Calculated properties

When tetragonal Mg2La2Pd in I4/mmm, No. 139 (at the lattice parameters of Mg2Sc2Pd) is calculated with HISS, the lowest q = 0 optical phonon frequency ν_opt (minus sign if imaginary) is 62.08 cm^-1.
We ran r2SCAN on trigonal Cu2In3 in P-3m1, No. 164 and found that its average volume per atom is 19.3 Å^3/atom.
We ran LDA on rhombohedral In3Ga2Al2Sb7 in R3m, No. 160 and found that its calculated band-gap energy is 0.00 eV.
We ran LDA on monoclinic K3NaN4Cl2 in Cm, No. 8 and found that its average volume per atom is 19.7 Å^3/atom.
We ran LDA on tetragonal KNaLiVS4 in I-4, No. 82 and found that its calculated band-gap energy is 1.21 eV.
When Pt2ZrTiS4Se4 in C2/m is calculated with r2SCAN+D3(BJ), the mean distance d_avg of the 6 nearest atoms from the Pt site is 2.458 Å.
We ran r2SCAN+D4 on rhombohedral Sr3CuAg2As3 in R32, No. 155 (at 6 GPa) and found that its DOS near E_F (about ±0.2 eV) is 0.132 states/eV per atom.
When cubic NaCaP in F-43m, No. 216 is calculated with PBEsol, the lowest q = 0 optical phonon frequency ν_opt (minus sign if imaginary) is 205.3 cm^-1, the relative permittivity ε_r (electronic contribution, averaged over directions) is 6.088, the n_∞ (orientational average) is 2.467 and the birefringence (n_e − n_o) is 0.000.
When Ca3Pb6BiSb2 in C2/m is calculated with PET-OMat-S (machine-learned potential), the average volume per atom is 30.4 Å^3/atom.
We ran PET-OMat-S (machine-learned potential) on tetragonal ZrAuCd2 in P4/mmm, No. 123 (at the lattice parameters of ZrAuIn2) and found that its lowest q = 0 optical phonon frequency ν_opt (minus sign if imaginary) is 23.66 cm^-1.
When tetragonal TaNb2N3 in P4/mmm, No. 123 is calculated with r2SCAN, the average volume per atom is 12.7 Å^3/atom.
We ran MACE-MPA-0 (machine-learned potential) on rhombohedral CaSb2SnO6 in R3, No. 146 and found that its E_f is -1.88 eV/atom.
When orthorhombic Sn4SiGe5 in Imm2, No. 44 is calculated with GFN1-xTB (tight binding), the average volume per atom is 27.1 Å^3/atom.
We ran PBEsol on tetragonal Cu4As in I4/m, No. 87 and found that its length of lattice vector a is 5.794 Å, its lattice parameter c is 3.665 Å, its ρ is 8.882 g/cc and its average distance from each atom to its closest neighbor is 2.541 Å.
When orthorhombic MgNb2O5 in Cmcm, No. 63 is calculated with PBEsol+DMFT, the max. long-lived d moment (PM state) is 0.070 Bohr magnetons and the largest equal-time local magnetic moment of any d shell is 1.449 Bohr magnetons.
When Sn3SSe3Te2 in P3m1 is calculated with rev-vdW-DF2 (remark: without LO-TO splitting), the highest phonon wavenumber at q = 0 (without LO–TO splitting) is 259 cm^-1.
We ran LDA on tetragonal Cr2IrRh in P4/mmm, No. 123 and found that its average volume per atom is 12.3 Å^3/atom.
When monoclinic Cu3ScIn2O6 in C2/m, No. 12 is calculated with r2SCAN (remark: doubtful: two programs disagree under PBEsol), the direction-averaged hole mass m_h (harmonic mean) is 2.941 m0.
When rhombohedral NaIrSe2 in R3m, No. 160 is calculated with r2SCAN, the E_f is -0.72 eV/atom.
We ran LDA on orthorhombic RhGeO4 in Cmmm, No. 65 and found that its average volume per atom is 9.8 Å^3/atom.
When YRhC2 in Amm2 (-2% uniaxial strain along [010]) is calculated with r2SCAN, the DOS near E_F (about ±0.2 eV) is 0.178 states/eV per atom, the elastic strain energy is 3.619 meV per atom and the uniaxial stress σ (positive in tension) is -4.325 GPa.
When OsGa2 in I4/mmm is calculated with TM, the average volume per atom is 13.9 Å^3/atom.
We ran PET-MAD-S 1.6 (machine-learned potential) on hexagonal Zr3RhIn3Ge2 in P-62m, No. 189 and found that its lowest q = 0 optical phonon frequency ν_opt (minus sign if imaginary) is 71.24 cm^-1.
We ran r2SCAN on LuAl2GaN4 in Pmm2 (remark: without LO-TO splitting) and found that its highest phonon wavenumber at q = 0 (without LO–TO splitting) is 718 cm^-1.
We ran HSE06 on trigonal Sn2SiC in P3m1, No. 156 and found that its E_f is 0.53 eV/atom.
We ran r2SCAN on tetragonal Ga2Al3N5 in I4/mmm, No. 139 (at 2 GPa) and found that its lattice thermal conductivity (κ_xx + κ_yy + κ_zz)/3 at room temperature is 27.11 W/m-K, its 300 K lattice thermal conductivity (LTC) transverse to the c axis is 29.38 W/m-K and its average lattice thermal conductivity of the isotopically pure crystal at room temperature is 27.31 W/m-K.
When orthorhombic zinc silicate in Imma, No. 74 is calculated with r2SCAN, the lowest q = 0 optical phonon frequency ν_opt (minus sign if imaginary) is 100.7 cm^-1.
When SrSbAsO6 in P312 is calculated with PBEsol, the lowest q = 0 optical phonon frequency ν_opt (minus sign if imaginary) is 126.5 cm^-1, the relative permittivity ε_r (electronic contribution, averaged over directions) is 3.525, the n_∞ (orientational average) is 1.877 and the birefringence (n_e − n_o) is -0.190.
We ran MS-B86bl on tetragonal SrFeCoSi2 in I-4m2, No. 119 (+1.5% biaxial strain parallel to (001)) and found that its DOS near E_F (about ±0.2 eV) is 0.535 states/eV per atom, its elastic strain energy is 5.246 meV per atom and its ⟨σ_∥⟩ (tension positive) is 3.457 GPa.
We ran LDA on B2 PdAl (+2.4% biaxial strain parallel to (001)) (remark: doubtful: the k-mesh, or the interpolation on it, may be too coarse) and found that its lowest q = 0 optical phonon frequency ν_opt (minus sign if imaginary) is 227.9 cm^-1.
When ScAl3N4 in R3m (-0.75% biaxial strain in the (0001) plane) is calculated with r2SCAN, the (0001) out-of-plane strain is 0.316 %.
When CrMn2Ni in Fm-3m (+3.6% biaxial strain in the (001) plane, other dimensions held) is calculated with PET-OMat-S (machine-learned potential), the elastic strain energy is 32.74 meV per atom and the ⟨σ_∥⟩ (tension positive) is 11.05 GPa.